- HBr on fluorinated cubic bixbyite Y2O3(111) at 9.3 F nm⁻², coverage 0.52 per nm², reacted: split into Br (on Y) and H (on O), 1 Br-H bond opened: r²SCAN+rVV10 (remark: not checked against measurements; one of several forms of this termination; other products may be lower) reactive chemisorption energy, gas-phase reference (negative = exothermic) -1.79 eV
- reaction Ru(hfac)2(CO)2* → Ru(CF3C(O)CC(CF3)O)(hfac)(CO)2* + H* on Ru(0001) precovered with 13.2 Al per nm², 1.59 nm² cell, hfac: hexafluoroacetylacetonate: harmonic transition-state theory on r²SCAN+rVV10//rev-vdW-DF2 (remark: the same calculation in rev-vdW-DF2 missed its lab check on clean surfaces' barriers; the barrier may be too high, as the path starts above the reactants' lowest state; the surface itself rearranges; the layer rearranges into a higher form than its reference, and a lower one may exist; the search may have missed a lower arrangement of the layer; may be too fast, as any rise to the separated fragments isn't counted) reactive sticking coefficient at 300 °C (log10) 0.0
- amorphous mixed oxide of indium, gallium and zinc in the atomic proportions 3:2:1, 36 In atoms, defect-free, quenched sample 6: LAK on r²SCAN geometries (remark: such values missed their lab check, which had only other elements; a learned potential made the glass) mean abs(C_Q) of In-115 over all sites 186 MHz, average absolute nuclear quadrupole coupling constant (C_Q) of ¹¹⁵In for the 19 sites with 5-fold oxygen coordination 181 MHz, average absolute nuclear quadrupole coupling constant (C_Q) of ¹¹⁵In for the 16 sites with 6-fold oxygen coordination 193 MHz
- CH3CCH2–NiSi(010) adsorption system (nickel/silicon surface termination, Miller indices in the b < a < c setting): RPBE//rev-vdW-DF2 (remark: the same calculation in rev-vdW-DF2 missed its lab check) formation energy with CH4(g) and H2(g) as reference states 2.92 eV
- non-crystalline Al2O3 layer over a non-crystalline In3GaZn2O8 underlayer, Ga atom (bonded to 4 O at 1.78 to 1.92 Å; 2.6 Å from the defect's centre; 0.9 Å into the amorphous In3GaZn2O8 from the interface) at an O vacancy with added H (charge +3; 0.9 Å into the amorphous In3GaZn2O8 from the interface) in a stack: r²SCAN ΔSCF on HSE06 geometries (remark: atoms' shifts narrowly missed their lab check; one small model of the interface; includes a wider rearrangement of the stack; atoms move off their sites; the passivant doesn't stay bonded at the defect) core-level shift (CLS) of Ga 2p from its mean binding energy inside the pristine (defect-free) amorphous In3GaZn2O8 0.47 eV
- 3C-SiC [F-43m], P on Si's site next to a vacancy of C, 3C polytype, charge +2, spin 1/2, about C3v symmetry, nucleus: C with 4 Si at 1.84 to 1.91 Å, 4.87 Å from the atom with the most spin, mean of 3 alike: HSE06 ¹³C Fermi contact term a 9.60 MHz, dipolar ¹³C hyperfine coupling constant T (A∥ = a_iso + 2T) 3.41 MHz, spin density integrated over the atom's Voronoi cell 0.032 electrons, s-orbital spin population in the atom's PAW sphere 0.002 electrons, PAW-sphere p spin population of the atom 0.017 electrons
- Ga-Zn-O in the amorphous phase (Ga:Zn at. ratio 1:1), O atom (neighbours Ga at 1.84 Å (which has 4 O), Ga at 1.96 Å (5 O), Zn at 2.02 Å (4 O); 1.92 Å from the defect) at an O vacancy (charge +2; the missing O was bonded to 2 Ga and 1 Zn; nearest metals Ga at 1.9 Å, Ga at 2.0 Å, Zn at 2.2 Å, Zn at 3.1 Å and Ga at 3.2 Å): r²SCAN with half a core hole (remark: such values missed their lab check; a learned potential made the glass) E_onset(with defect) − E_onset(without defect) for the same atom's O K-edge absorption 0.31 eV, O K-edge XAS spectral centroid relative to that of the same atom in the absence of the defect -0.24 eV
- H-terminated Si(110) (one H per surface Si atom), reaction Si-H* + Si2Cl6 → Si-Si(SiCl3)Cl2* + HCl (ligand exchange on a hydrogen-ended surface; SiCl3 = trichlorosilyl), 1.25 nm² cell: r²SCAN+rVV10 (remark: not checked against measurements) E_a (from the adsorbed state) 2.55 eV, barrier height measured from the separated reactants 2.16 eV, reverse barrier height measured from the adsorbed product state 1.61 eV, maximum rise in energy from any state to a later one on the full reaction and desorption profile 2.55 eV
- bare wurtzite ZnO(10-10), ordered monolayer of the thiol C11H22S (R-SH → RS* + H*, R = undec-10-enyl, H* on a surface anion), 4.47 molecules per nm², 3 per cell: BEEF-vdW on rev-vdW-DF2 geometries (remark: this kind of calculation missed its lab check; such changes were mostly too negative) ΔWF upon coating (vacuum-level offset, band bending not included) -0.30 eV
- N1 Ta2 [P-3m1], free-standing (01-11) slab, 0.7 nm thick,, 9 atomic layers, both faces Ta-terminated and cut 0.18 Å above the next N layer, 300 K, current along [11-2-3]: PBEsol + non-self-consistent spin-orbit coupling on rescaled r²SCAN geometries (remark: not checked against measurements) ballistic conductance per unit width at E − E_F = -0.2 eV 4.00 G₀/nm, ballistic conductance per unit width at E − E_F = -0.1 eV 3.75 G₀/nm, ballistic conductance per unit width at E − E_F = +0.1 eV 4.29 G₀/nm, ballistic conductance per unit width at E − E_F = +0.2 eV 4.27 G₀/nm
- gas-phase reaction SiBr(NH2)3 + NH3 → Si(NH2)4 + HBr: transition-state theory with Eckart tunneling on ωB97M-V//ωB97X-D3(BJ) (remark: this method missed its lab check on rates) log10 of the reaction efficiency k/k_coll at 100 °C in the high-pressure limit -12.3, log10 of the reaction efficiency k/k_coll at 200 °C in the high-pressure limit -10.7, log10 of the reaction efficiency k/k_coll at 300 °C in the high-pressure limit -9.7, log10 of the reaction efficiency k/k_coll at 400 °C in the high-pressure limit -8.9
- gas-phase silylation Ni(tmeda)Cl2 + SiH2Cl2 → Ni(SiHCl2)(tmeda)Cl + HCl, tmeda: tetramethylethylenediamine: ωB97X-D3(BJ) (remark: spin-contaminated) singlet TS entropy relative to isolated reactants (T = 298 K, p = 1 bar) -198.7 J/(mol K), zero-point energy of the singlet transition state relative to the separated reactants -1.3 kJ/mol